compound	space group	system	functional	remark	result
amorphous ZrO2 on amorphous Al2O3	-	O atom (bonded to 3 Zr at 2.03 to 2.27 Å; 1.7 Å from the defect's centre; 2.6 Å into the amorphous ZrO2 from the interface) at an O vacancy (charge 0; 4.1 Å into the amorphous ZrO2 from the interface) in a stack	HSE06 ΔSCF	atoms' shifts narrowly missed their lab check; one small model of the interface; includes a wider rearrangement of the stack	O 1s binding energy shift relative to the average inside the defect-free amorphous ZrO2 0.22 eV
hafnium zirconium oxide (HfZrO4)	Pc, monoclinic	Ta–Y defect pair (Ta_Hf–Y_Zr), ordered phase of the alloy, minimum-energy defect configuration at each q	HSE06	the supercell may bias an open shell's anisotropy; not checked against measurements	dΔE_f/dε for (001) in-plane biaxial strain (positive in tension), q = -1, ε_F = 0 at the VBM -74 meV/%; formation energy change per unit tensile strain under [100] uniaxial stress, q = -1, E_F at the valence band maximum 14 meV/%